Computed values

Formula; Space group; Case; Method; Remark; Surface energy σ [J/m2]
AgLi2P (0001) surface; P63/mmc, #194; 11.5 Å thick; PW91; -; 0.44
InGaPAs; R3m; (11-20) surface, 8.3 Å film; DFT-PBE; -; 0.54
TiNbC2; R-3m; (10-10) surface, 5.4 Å film; DFT-r2SCAN; doubtful: it includes the strain energy of another functional's geometry; 3.86
YScInN3; P3m1; (11-20) surface, 10.1 Å film; DFT-PBE; -; 1.84
petříčekite (copper diselenide); -; (100) surface plane, 5.1 Å thick; PET-OMat-S (machine-learned potential); -; 0.36
zinc metastannate (100) surface; C2/m, #12; 10.4 Å thick; MS2; doubtful: it includes the strain energy of another functional's geometry; 0.91
Zn4HgSe3Te2 (11-20) surface; R3m, #160; 6.2 Å thick; DFT-PBEsol; -; 0.28
aluminium niobate (010) surface; Pnc2, #30; 9.2 Å thick; DFT-PBEsol; -; 1.88
TiTaSi4; C2/m; (110) surface, 3.4 Å film; DFT-PBE; -; 1.94
Zn4S3Se (010) surface; Cm, #8; 7.7 Å thick; DFT-PBEsol; -; 0.42
CsHClF; Ima2; (010) surface, 6.9 Å film; DFT (LDA); doubtful: it includes the strain energy of another functional's geometry; 0.20
Na4H3F; P4/mmm; (110) surface, 9.5 Å film; DFT-PBE; doubtful: it includes the strain energy of another functional's geometry; 0.21
WCoP (010) surface; Pnma, #62; 7.4 Å thick; rev-vdW-DF2; doubtful: it includes the strain energy of another functional's geometry; 2.88
Sb4Se3Te3 (010) surface; C2/m, #12; 6.2 Å thick; PET-OMAD-S (machine-learned potential); doubtful: the cell's symmetry or starting geometry may have kept it from a lower structure; 0.46
Ga3Al3As3Bi2Sb (010) surface; Cm, #8; 19.2 Å thick; DFT (LDA); doubtful: it includes the strain energy of another functional's geometry; 0.59
BiPbAg2Li4 (11-20) surface; R3m, #160; 11.8 Å thick; PBE+D3(BJ); doubtful: it includes the strain energy of another functional's geometry; 0.91
PtSi4; P4/nbm; (101) surface, 3.6 Å film; DFT-PBEsol; doubtful: it includes the strain energy of another functional's geometry; 0.98
zirconium monogermanide (001) surface; Fm-3m, #225; 16.2 Å thick; DFT-PBE; doubtful: it includes the strain energy of another functional's geometry; 0.84
titanium orthosilicate (110) surface; I41md, #109; 6.6 Å thick; MACE-MPA-0 (machine-learned potential); -; 0.74
C11b Cr2Al; I4/mmm; (110) surface, 8.3 Å film; SevenNet-l3i5 (machine-learned potential); -; 2.73
NiPdSi2 (100) surface; Pmn21, #31; 6.8 Å thick; DFT-PBE; -; 1.50
ZnCd2SeTe2 (010) surface; Imm2, #44; 6.6 Å thick; DFT-r2SCAN; -; 0.33
Mg2SrCO (11-20) surface; P3m1, #156; 7.5 Å thick; MACE-MPA-0+D3(BJ) (machine-learned potential); -; 1.11
Sr4PdPb; Pmn21; (100) surface, 8.0 Å film; vdW-DF-cx; doubtful: it includes the strain energy of another functional's geometry; 0.73
titanium mononitride (001) surface; -; 8.3 Å thick; DFT (LDA); -; 1.75
Ag2Pd (100) surface; C2/m, #12; 4.2 Å thick; EAM (force field); -; 1.41
Sn2AgMg2 (001) surface; I41/amd, #141; 15.7 Å thick; PET-OMat-S (machine-learned potential); -; 0.55
WSiC2; P3m1; (11-20) surface, 4.6 Å film; DFT-PBE; doubtful: it includes the strain energy of another functional's geometry; 2.00
In2GaSb3; Imm2; (100) surface, 9.0 Å film; DFT-r2SCAN; -; 0.46
AlGa3As4 (11-20) surface; P3m1, #156; 4.0 Å thick; PET-OMat-S (machine-learned potential); -; 0.45
Ni3Al4; C2/m; (001) surface, 9.0 Å film; DFT-PBEsol; -; 1.63
AlScLuN3 (010) surface; Imm2, #44; 6.8 Å thick; DFT-PBE; doubtful: it includes the strain energy of another functional's geometry; 0.98